With r²SCAN, we obtain for an excess Pd atom in non-crystalline Ru<sub>70</sub>Ta<sub>30</sub> (relaxed from the largest voids, site-averaged) (remark: a learned potential made the glass) an atoms-in-molecules (AIM) charge on Pd at the saddle of the easiest diffusion jump of -0.66 e, a V<sub>Bader</sub>(Pd) at the lowest-barrier saddle point of 16.4 Å3, a Pd magnetic moment at the saddle point of the easiest hop of 0 Bohr magnetons and a d<sub>min</sub>(Pd–X), X = any atom, at the lowest-energy-barrier saddle point of 2.55 Å.
Calculations on the point defect Pd<sub>Nb</sub> in niobium boride (NbB<sub>2</sub>) in P6/mmm, #191 with r²SCAN yield a QTAIM atomic charge q(Pd) of -0.04 e, a magnetic moment on the Pd atom of 0 Bohr magnetons, a relaxation volume ΔV<sub>rel</sub> of 2.2 Å3, a closest Pd-B contact of 2.22 Å and a closest Pd-Nb contact of 2.70 Å.
With r²SCAN, we obtain for Pd substituting for W in amorphous Ni<sub>55</sub>W<sub>45</sub> (site average) (remark: a learned potential made the glass) an electrons lost by Pd according to Bader charge analysis of -0.63 e, a volume of the Bader basin of Pd of 16.1 Å3, a local magnetic moment of Pd of 0 Bohr magnetons and a shortest Pd–X distance (X = any atom) of 2.55 Å.
Calculations on a surface Pd atom (bonded to 9 Pd, and to Mo of the adsorbate; 0.1 Å below the adsorbate-free surface's top heavy atom; one of 2 alike) beside the adsorbed product of the step MoCl5 → MoCl4* + Cl* on clean Pd(111) surface (surface coverage 0.95 nm⁻²) with r2SCAN on r2SCAN+rVV10 geometries (remark: may be in another magnetic state; the product may have lower forms) yield a ground-state partial charge on Pd from Bader analysis of -0.02 e.